Calculated properties

silicon dangling bond (three carbon neighbors) with added sulfur near the interface between SiO2 and the polar faces of 4H-SiC, 0.8 Å into the 4H-SiC from interface 1, the Si face, (0001), of 4H-SiC against SiO2 by HISS (remark: one site in one model; a lower structure may be missing; the passivant also bonds to other atoms; its rebonding leaves an atom further out short of a bond; its depth differs with its charge; the same calculation in HSE06 missed its lab check) → +1/0 CTL referenced to the 4H-SiC VBM 1.09 eV